Simulation summary

Calculations on Rb2ScInI4Br2 [#2] with r2SCAN+D3(BJ)-ATM+SOC yield a ΔE_mix vs. R-3 Rb2ScInI6 and R-3 Rb2ScInBr6 of -9.090 meV atom⁻¹.